- Cd5S3SeTe [R3m]: r2SCAN (remark: doubtful: the gap is so narrow that the bands may be inverted) hole mass (harmonic mean over directions) 0.275 m_e
- BaPbTe2 [R3m]: AK13 hole mass (harmonic mean over directions) 0.808 m_e
- rhombohedral RaSrSTe [R3m, rhombohedral]: PBEsol hole mass (harmonic mean over directions) 0.448 m_e, shear modulus (Hill average) 21.69 GPa, Young's modulus (Hill average) 54.79 GPa, elastic constant C11 63.26 GPa, elastic constant C12 22.26 GPa
- hexagonal RbBaSb [P6<sub>3</sub>/mmc, hexagonal]: LAK hole mass (harmonic mean over directions) 0.214 m_e
- BaTiN2 [I-42d]: GLLB-SC hole mass (harmonic mean over directions) 0.747 m_e
- RbPCl3F [#1]: r2SCAN (remark: doubtful) hole mass (harmonic mean over directions) 2.350 m_e
- trigonal RbLaPbF<sub>6</sub> [P3, trigonal]: PBEsol hole mass (harmonic mean over directions) 3.883 m_e, shear modulus (Hill average) 23.84 GPa, Young's modulus (Hill average) 62.62 GPa, elastic constant C11 89.00 GPa, elastic constant C12 44.94 GPa
- tetragonal Mn<sub>2</sub>GeS<sub>4</sub> [I-42m, tetragonal]: r2SCAN (remark: doubtful: it relaxed to a cell whose proportions differ from the given one's by over 8%) hole mass (harmonic mean over directions) 2.172 m_e, shear modulus (Hill average) 15.55 GPa, Young's modulus (Hill average) 40.79 GPa, largest spin moment on one atom 4.264 μB, Poisson's ratio (Hill average) 0.312; vs experiment: Mn2GeS4 (orthorhombic, Pnma): ordered moment = 4.7 μB (for Mn, 4.2 K)
- tetragonal Ca<sub>4</sub>PAsO [I4mm, tetragonal]: mBEEF (remark: doubtful: the result may have an error that comes from the set-up or the analysis) hole mass (harmonic mean over directions) 0.472 m_e
- monoclinic Ba<sub>4</sub>P<sub>2</sub>FBr [P2/m, monoclinic]: r2SCAN (remark: doubtful) hole mass (harmonic mean over directions) 2.208 m_e
- cubic SrCaAuSb [F-43m, cubic]: r2SCAN hole mass (harmonic mean over directions) 0.122 m_e, shear modulus (Hill average) 22.66 GPa, Young's modulus (Hill average) 58.13 GPa, elastic constant C11 95.69 GPa, elastic constant C12 19.00 GPa
- BeCd2O3 [Imm2]: r2SCAN (remark: doubtful) hole mass (harmonic mean over directions) 0.541 m_e
- trigonal In<sub>2</sub>CH<sub>2</sub> [P-3m1, trigonal]: LDA (remark: doubtful) hole mass (harmonic mean over directions) 0.282 m_e
- trigonal In<sub>2</sub>ZrBr<sub>6</sub> [P-3m1, trigonal]: vdW-DF3-opt2 hole mass (harmonic mean over directions) 0.845 m_e, elastic constant C11 32.80 GPa, elastic constant C12 11.62 GPa, elastic constant C13 3.64 GPa, elastic constant C33 23.72 GPa
- monoclinic HgZn<sub>2</sub>Se<sub>3</sub> [C2, monoclinic]: PBEsol hole mass (harmonic mean over directions) 0.405 m_e, shear modulus (Hill average) 25.25 GPa, Young's modulus (Hill average) 65.54 GPa, Poisson's ratio (Hill average) 0.298, longitudinal speed of sound in a polycrystal 3.495 km/s
- KTl2TaSe4 [I-42m]: LDA hole mass (harmonic mean over directions) 0.490 m_e
- LiCdAlTe3 [Cm]: GAM hole mass (harmonic mean over directions) 0.981 m_e, shear modulus (Hill average) 12.82 GPa, Young's modulus (Hill average) 32.92 GPa, Poisson's ratio (Hill average) 0.284, longitudinal speed of sound in a polycrystal 3.148 km/s
- triclinic AgMnInS<sub>3</sub> [P1, triclinic]: r2SCAN (remark: doubtful) hole mass (harmonic mean over directions) 1.335 m_e
- orthorhombic ordered BeCdS<sub>0.5</sub>Te<sub>1.5</sub> [Pmm2, orthorhombic]: MS-PBEl hole mass (harmonic mean over directions) 0.307 m_e
- rhombohedral BaAs<sub>2</sub>O<sub>4</sub> [R-3m, rhombohedral]: r2SCAN+D3(BJ) hole mass (harmonic mean over directions) 0.954 m_e
- monoclinic Ba<sub>2</sub>SrSnSe<sub>3</sub>S [Pm, monoclinic]: HSE06 (remark: doubtful) hole mass (harmonic mean over directions) 0.517 m_e
- tetragonal ordered LiMg<sub>0.5</sub>Zn<sub>0.5</sub>Sb [P-4m2, tetragonal]: r2SCAN hole mass (harmonic mean over directions) 0.202 m_e
- monoclinic Ag<sub>2</sub>PbCl<sub>4</sub> [C2/m, monoclinic]: PBEsol hole mass (harmonic mean over directions) 1.451 m_e, shear modulus (Hill average) 6.33 GPa, Young's modulus (Hill average) 17.46 GPa, Poisson's ratio (Hill average) 0.379, longitudinal speed of sound in a polycrystal 2.543 km/s
- orthorhombic ordered Cs<sub>0.5</sub>Rb<sub>0.5</sub>K<sub>0.75</sub>Na<sub>0.25</sub>S [Fmm2, orthorhombic]: TASK (remark: doubtful) hole mass (harmonic mean over directions) 2.544 m_e
- monoclinic Cs<sub>2</sub>SrGe<sub>2</sub>Se<sub>2</sub>S<sub>2</sub> [C2/m, monoclinic]: mTASK hole mass (harmonic mean over directions) 0.786 m_e
- cubic NaLi<sub>2</sub>P [Fm-3m, cubic]: PBEsol hole mass (harmonic mean over directions) 0.358 m_e, shear modulus (Hill average) 29.49 GPa, Young's modulus (Hill average) 71.16 GPa, Poisson's ratio (Hill average) 0.206, longitudinal speed of sound in a polycrystal 6.502 km/s
- rhombohedral PbHgZn<sub>2</sub>S<sub>4</sub> [R3m, rhombohedral]: PBEsol+U hole mass (harmonic mean over directions) 0.571 m_e
- tetragonal K<sub>2</sub>CdCl<sub>2</sub>Br<sub>2</sub> [I4/mmm, tetragonal]: WC (remark: doubtful) hole mass (harmonic mean over directions) 1.886 m_e
- BeCd2Se3 [P3m1]: AM05 hole mass (harmonic mean over directions) 0.280 m_e
- rhombohedral Sr<sub>3</sub>VPO<sub>8</sub> [R3m, rhombohedral]: TM hole mass (harmonic mean over directions) 2.429 m_e
- Zr2Pt2GePb [R3m]: PBEsol hole mass (harmonic mean over directions) 0.395 m_e, shear modulus (Hill average) 60.76 GPa, Young's modulus (Hill average) 160.0 GPa, elastic constant C11 231.3 GPa, elastic constant C12 105.4 GPa
- monoclinic BaCdH<sub>2</sub>O<sub>2</sub>At<sub>2</sub> [Cm, monoclinic]: r2SCAN+rVV10 hole mass (harmonic mean over directions) 1.163 m_e